Calculated properties

L10 FeNi [P4/mmm] / PET-OMat-S (machine-learned potential) / lowest zone-center optical phonon frequency (negative if imaginary): 202.9 cm-1
InGaSe2, sheet / PBEsol+D3 (remark: doubtful) / electron affinity χ: 4.3 eV
rhombohedral Fe$_{7}$O$_{8}$ [No. 166] / PET-OMat-S (machine-learned potential) (remark: doubtful) / mean atomic volume: 11 Å³/atom
cubic ordered Mg$_{0.75}$Zn$_{0.25}$Se [No. 215] / PBEsol / electron band mass: 0.16 m_e
trigonal ordered Cs$_{0.5}$K$_{0.5}$Br [No. 164] / PBEsol (remark: without LO-TO splitting) / highest-frequency Γ mode without LO–TO splitting: 123 cm-1
AgGaSeTe [P3m1], on the lattice of AuGaSeTe / PBEsol (remark: doubtful) / DOS within ~0.2 eV of E$_{F}$: 0.096 states/eV per atom
cubic CdGa$_{4}$O$_{8}$Zn [No. 216], P = 20 GPa / HSE06@PBE / calculated E$_{g}$ (direct): 4.205 eV
trigonal Bi$_{4}$Sb$_{2}$SeTe$_{5}$ [No. 156] / PBE+D3(BJ) / mean atomic volume: 32 Å³/atom
orthorhombic Ag$_{5}$I$_{2}$PS$_{4}$ [No. 38], (001)-plane biaxial strain: +2% / PBEsol (remark: without LO-TO splitting) / highest-frequency Γ mode without LO–TO splitting: 484 cm-1
RhCoAu2 [C2/m] / PBE / mean atomic volume: 16 Å³/atom
ferroelectric orthorhombic HfO$_{2}$ / PET-OMat-S (machine-learned potential) / compression modulus: 206 GPa; vs experiment: HfO2 (PbCl2 type, Pnma): bulk modulus 340 GPa
Fe4SnGe7 [Amm2], +1% biaxial strain in the (100) plane / PBE / net magnetic moment μ: 0.4 Bohr magnetons per atom